Computed values

## pristine In$_{0.5}$Ga$_{0.5}$As(110), intact adsorbed Cl2, adsorbed at an areal density of 0.69/nm²
r2SCAN on r2SCAN+rVV10 geometries results
remark: the alloy is an ordered stand-in; at best metastable, as a reacted form is lower
ΔE$_{vac}$ (adsorbate-covered minus adsorbate-free surface): 0.54 eV

## hydroxylated monoclinic HfO2(-111), with 2.3 terminal OH, 2.3 bridging OH and 2.3 H2O per nm², adsorbed product of the step O-H* + SiH(NMe2)3 → O-SiH(NMe2)2* + HNMe2, coverage 0.76 per nm²
r2SCAN on r2SCAN+rVV10 geometries results
remark: the product may have lower forms
ΔE$_{vac}$ (adsorbate-covered minus adsorbate-free surface): -0.50 eV

## clean monoclinic ZrO$_2$($\bar{1}$11) slab, intact adsorbed SiH2(NEt2)2, adsorbed at an areal density of 0.75/nm²
r2SCAN on r2SCAN+rVV10 geometries results
ΔE$_{vac}$ (adsorbate-covered minus adsorbate-free surface): -0.54 eV

## p(2×2) asymmetric-dimer reconstruction of clean Ge(100), adsorbed product of the step ZrCp(NMe2)3 → Zr(C5H5)(NMe2)2* + NMe2*, adsorbed at an areal density of 0.78/nm²
r2SCAN on r2SCAN+rVV10 geometries results
remark: the product may have lower forms
ΔE$_{vac}$ (adsorbate-covered minus adsorbate-free surface): -1.28 eV

## hydroxylated anatase TiO$_2$(001) at a terminal OH coverage of 4.7 nm⁻², adsorbed product of the step O-H* + Ti(OEt)4 → O-Ti(OEt)3* + EtOH, adsorbed at an areal density of 0.78/nm²
r2SCAN on r2SCAN+rVV10 geometries results
remark: the real surface's full reconstruction is left out; the product may have lower forms
ΔE$_{vac}$ (adsorbate-covered minus adsorbate-free surface): -0.88 eV

## hydroxylated wurtzite ZnO(0001), with 5.6 bridging OH per nm², intact adsorbed SiMe2(NMe2)2, coverage 0.92 per nm²
r2SCAN on r2SCAN+rVV10 geometries results
remark: the slab has an unscreened polarization field; a bond of the surface opens
ΔE$_{vac}$ (adsorbate-covered minus adsorbate-free surface): 1.00 eV

## (101) surface of α-cristobalite SiO$_2$ bearing 2.4 trimethylsiloxy and 2.4 OH groups per square nanometer, intact adsorbed 1,3-dimethylimidazol-2-ylidene, adsorbed at an areal density of 0.61/nm²
r2SCAN on r2SCAN+rVV10 geometries results
remark: one of several forms of this termination
ΔE$_{vac}$ (adsorbate-covered minus adsorbate-free surface): -0.66 eV

## pristine Cu$_2$O(111), reacted B2H6 (rearranged), adsorbed at an areal density of 0.81/nm²
r2SCAN on r2SCAN+rVV10 geometries results
remark: another termination may be more stable; the surface is metastable, as it has a lower form; includes a rearrangement of the slab; other products may be lower
ΔE$_{vac}$ (adsorbate-covered minus adsorbate-free surface): 0.23 eV

## amorphous Si3N4 with 4.3 NH2 and 4.3 NH per nm², intact adsorbed MeOH, coverage 0.86 per nm²
r2SCAN on r2SCAN+rVV10 geometries results
remark: one small patch, and a learned potential made the glass; the surface is metastable, as it has a lower form
ΔE$_{vac}$ (adsorbate-covered minus adsorbate-free surface): 0.10 eV

## amorphous InGaZnO$_4$ surface with OH at an areal density of 6.9 nm⁻², intact adsorbed CoCp(CO)2, adsorbed at an areal density of 0.86/nm²
r2SCAN on r2SCAN+rVV10 geometries results
remark: one small patch, and a learned potential made the glass; the surface is metastable, as it has a lower form
ΔE$_{vac}$ (adsorbate-covered minus adsorbate-free surface): -0.59 eV

## amorphous Si$_2$N$_2$O surface bearing 1.7 NH$_2$, 3.4 OH and 3.4 NH nm⁻², intact adsorbed MeCHO, adsorbed at an areal density of 0.85/nm²
r2SCAN on r2SCAN+rVV10 geometries results
remark: one small patch, and a learned potential made the glass; the surface is metastable, as it has a lower form; at best metastable, as a reacted form is lower
ΔE$_{vac}$ (adsorbate-covered minus adsorbate-free surface): -0.34 eV

## buckled-dimer Si$_{0.5}$Ge$_{0.5}$(100)p(2×2) surface without adsorbates, reacted GaMe3 (split into C2H6Ga (on Ge) and CH3 (on Si)), adsorbed at an areal density of 0.82/nm²
r2SCAN on r2SCAN+rVV10 geometries results
remark: one random arrangement of the alloy; other products may be lower
ΔE$_{vac}$ (adsorbate-covered minus adsorbate-free surface): -0.54 eV